At the HSE06 hybrid DFT level, a phosphorus-for-nitrogen substitution (PN) (site 2 of 2) in CdSiN2 (Pna21) (substituted fraction x = 1/16) (remark: doubtful: it includes the strain energy of another functional's geometry) shows a ΔE_sub of 2.1 eV. At the PBEsol+D3(BJ) level, a lead-for-zinc substitution (PbZn) in stannite copper zinc germanium sulfide (I-42m) (substituted fraction x = 1/4) (remark: doubtful: it includes the strain energy of another functional's geometry) shows a ΔE_sub of 1.9 eV.